{"formula": "MnCoZn4", "sg": "P4/mmm, no. 123", "case": "uniaxial strain ∥ [100]: -3%", "xc": "PET-OMat-S (machine-learned potential)", "E_strained − E_unstrained [meV per atom]": 3.269, "applied uniaxial stress (σ > 0 for tension) [GPa]": -2.848}
{"formula": "ordered In0.25Ga0.25Al0.5N", "sg": "R-3m, no. 166", "case": "under biaxial strain of -1% in the (0001) plane", "xc": "PET-OMat-S (machine-learned potential)", "E_strained − E_unstrained [meV per atom]": 3.319, "mean in-plane stress σ∥ (positive = tensile) [GPa]": -5.452}
{"formula": "AgTi4", "sg": "I4/mmm", "case": "+3% shear strain between [100] and [001]", "xc": "PET-OMat-S (machine-learned potential)", "E_strained − E_unstrained [meV per atom]": 3.051, "shearing stress (τ) [GPa]": 1.883}
{"formula": "L12 MnNi3", "sg": "Pm-3m, no. 221", "case": "uniaxial strain ∥ [110]: +1%", "xc": "MEAM (force field)", "E_strained − E_unstrained [meV per atom]": 0.665, "applied uniaxial stress (σ > 0 for tension) [GPa]": 1.860}
{"formula": "CdInAsS", "sg": "R3m", "case": "-1.5% uniaxial strain along [0001]", "xc": "r2SCAN meta-GGA", "E_strained − E_unstrained [meV per atom]": 1.653, "applied uniaxial stress (σ > 0 for tension) [GPa]": -1.234}
{"formula": "ceria (CeO2)", "case": "uniaxial strain ∥ [110]: +1.6%", "xc": "DFT (PBEsol)", "E_strained − E_unstrained [meV per atom]": 1.708, "applied uniaxial stress (σ > 0 for tension) [GPa]": 2.794}
{"formula": "LiScPtSn", "sg": "F-43m, no. 216", "case": "under biaxial strain of +3% in the (001) plane", "xc": "DFT-LDA", "E_strained − E_unstrained [meV per atom]": 13.92, "mean in-plane stress σ∥ (positive = tensile) [GPa]": 4.546}
{"formula": "BAl2N3", "sg": "Cc, no. 9", "case": "under biaxial strain of -2% in the (100) plane", "xc": "PET-MAD-S 1.6 (machine-learned potential)", "E_strained − E_unstrained [meV per atom]": 13.54, "mean in-plane stress σ∥ (positive = tensile) [GPa]": -13.02}
{"formula": "coloradoite (HgTe)", "case": "(001)-plane biaxial strain: +2.4%, cell clamped out of plane", "xc": "SOGGA", "E_strained − E_unstrained [meV per atom]": 10.57, "mean in-plane stress σ∥ (positive = tensile) [GPa]": 1.970}
{"formula": "CuAu-ordered CuInS2", "case": "under biaxial strain of +3% in the (110) plane", "xc": "r2SCAN meta-GGA", "E_strained − E_unstrained [meV per atom]": 8.091, "mean in-plane stress σ∥ (positive = tensile) [GPa]": 2.001}
{"formula": "Na2TlInBr4", "sg": "P2/m", "case": "-3% uniaxial strain along [100]", "xc": "MACE-MPA-0 (machine-learned potential)", "E_strained − E_unstrained [meV per atom]": 1.282, "applied uniaxial stress (σ > 0 for tension) [GPa]": -0.401}
{"formula": "BaZnO2", "sg": "P3121", "case": "-2% uniaxial strain along [1-100]", "xc": "r2SCAN meta-GGA", "E_strained − E_unstrained [meV per atom]": 1.893, "applied uniaxial stress (σ > 0 for tension) [GPa]": -1.813}